Simulation summary

| Compound | Space group | System | Method | Remark | Result |
|---|---|---|---|---|---|
| Ag2ZnAsS4 | I-4 | Se-on-As substitution (Se_As), 1 in 4 | HSE06 | doubtful: the cells may differ in a second way, such as a distortion that only some of them made, so their differences needn't come from the stated change | density of states within about 0.4 eV of the Fermi level 0.144 states/eV per atom |
| Sr4Pt2Au | R-3m | - | MN15-L | - | density of states within about 0.4 eV of the Fermi level 0.545 states/eV per atom |
| V2AgGa | P21/m | - | PBEsol | - | density of states within about 0.4 eV of the Fermi level 0.744 states/eV per atom; shear modulus (Hill average) 56.33 GPa; Young's modulus (Hill average) 149.9 GPa; highest zone-centre vibration of the computed cell 317.7 cm⁻¹; Poisson's ratio (Hill average) 0.330; longitudinal speed of sound in a polycrystal 5.259 km/s |
| Ba2SrMg | P4/mmm | Ca-on-Mg substitution (Ca_Mg), 1 in 8 | optPBE-vdW | - | density of states within about 0.4 eV of the Fermi level 1.354 states/eV per atom |
| AuAs2F12 | P-1 | - | rVV10 | - | density of states within about 0.4 eV of the Fermi level 0.180 states/eV per atom |
| Fe3Co4Ga | P4/mmm | - | r2SCAN | - | density of states within about 0.4 eV of the Fermi level 0.250 states/eV per atom; spin polarisation near the Fermi level 21.20 %; largest spin moment on one atom 3.077 μB |
| Co2Ga2Sn | P-3m1 | Si-on-Ga substitution (Si_Ga), 16.7% Si | mBEEF | - | density of states within about 0.4 eV of the Fermi level 0.622 states/eV per atom |
| omega-tungsten diboride | - | Bi-on-W substitution (Bi_W), 25% Bi | WC | - | density of states within about 0.4 eV of the Fermi level 0.239 states/eV per atom |